Calculated properties

* tetragonal PTO (P4mm), silicon substitutional on oxygen (Si<sub>O</sub>) (1-fold site), 1 in 18: DSH calculated widest gap in the density of states around E<sub>F</sub> 1.321 eV, calculated energy gap between occupied and unoccupied states 1.321 eV, M<sub>tot</sub> per cell 2 μB, largest local magnetic moment (spin contribution) 0.560 μB